Zn$_{2}$Ge$_{3}$O$_{8}$ (space group C2/m), temperature: 300
functional: Boltzmann equation in the hybrid HSE06
average lattice thermal conductivity at 300 K from the Boltzmann transport equation (HSE06): 13.79 W/(m K)
lattice thermal conductivity along the least conductive direction at 300 K (BTE, HSE06): 10.73 W/(m K)
κ$_{L}$ anisotropy (max/min) at 300 K from the HSE06 phonon BTE: 1.58
avg. phonon linewidth/frequency (300 K, BTE, HSE06): 1.75 %
HSE06 BTE fraction of phonon thermal conductivity arising from intermode tunneling at 300 K: 2.67 %

V$_{2}$Si$_{2}$O$_{7}$ (space group P$\bar{1}$)
functional: r2SCAN+rVV10
formation energy from the elements: -2.8 eV atom⁻¹

In$_{2}$Ge$_{2}$O$_{7}$ (indium germanate) (space group Fd$\bar{3}$m)
functional: r2SCAN, harmonic
min ω$_{opt}$(Γ) (r2SCAN, < 0 if imaginary): 52 cm⁻¹
largest vibrational wavenumber at the Brillouin-zone centre (r2SCAN, LO shift omitted): 818 cm⁻¹
lowest wavenumber of the cell-doubling phonons calculated with r2SCAN (negative if imaginary): 49 cm⁻¹
phonon ω$_{min}$ (r2SCAN, negative if imaginary, else 0): 0 cm⁻¹
r²SCAN maximum phonon frequency ω$_{max}$: 845 cm⁻¹
mean vibrational frequency from the r²SCAN functional: 385 cm⁻¹

ZrNb$_{5}$C$_{4}$(001) (space group C2/m)
functional: r2SCAN
surface formation energy: 2.7 J/m²

Ga$_{5}$As$_{3}$Se$_{3}$ (space group Pmm2)
functional: r2SCAN
D$_{calc}$: 5.09 g/cm^3
ΔE vs. competing phases: 5 meV atom⁻¹
cohesion energy: 3.32 eV atom⁻¹

SrSeO$_{4}$ (strontium selenate) (space group Pbcn)
functional: r2SCAN
net magnetic moment μ: 0.0 μ_B/atom

cubic magnesium stannide(111)
functional: r2SCAN
surface formation energy: 0.5 J/m²

MoZn$_{7}$(110) (space group Fm$\bar{3}$m)
functional: r2SCAN
surface formation energy: 1.4 J/m²